Calculated properties

[DFT (r2SCAN)] magnesium yttrium oxide MgY2O4 (space group #139): cell length a = 3.762 Å, c = 11.77 Å, theoretical density = 5.305 g/cm³, average nearest-neighbor distance = 2.030 Å